compound, symmetry, case, theory, remark, result
ordered Ge0.25Si0.75, "P-4m2, tetragonal", "Ca_Si, ordered alloy, Wyckoff position 2g with 2 Si and 2 Ge neighbors at an average distance of 2.38 Å", DFT-r2SCAN, the spin is unsure, "unpaired electrons (charge -1) 1; unpaired electrons (charge -2) 0.0; local moment on the Ca atom (charge -1, in its PAW sphere) 0.05 μB"
zinc-blende aluminum phosphide, -, Si_P, DFT-r2SCAN, the spin is unsure, unpaired electrons (charge 0) 1; unpaired electrons (charge -1) 0.0